Computed values

At the r²SCAN with spin–orbit coupling level, CsScSnF6 [P3] shows a valence-band spin-splitting energy of 4 meV and a magnitude of the conduction-band spin splitting of 0.00 meV.
At the r²SCAN+rVV10 level, EuUTe4 [Imm2] shows a magnetization M of 0.00 μB/atom.
According to r²SCAN+U, hexagonal TmMnO3 [P63cm] has an n-type DOS effective mass of 1.1 m₀, a NC (300 K) of 2.9e+19 cm^-3, a gap to the next-higher conduction band in the same spin channel of 0.00 eV, a ΔE from CBM to opposite-spin CBM of 0.61 eV, an effective hole mass of 5.9 m₀ and a valence-band density-of-states effective mass of 5.4 m₀.
At the r²SCAN level, HfPdPt6 [P4/mmm] shows a closest Hf–Pt contact distance of 2.80 Å, a closest Pd–Pt contact distance of 2.80 Å and a closest Pt–Pt contact distance of 2.80 Å.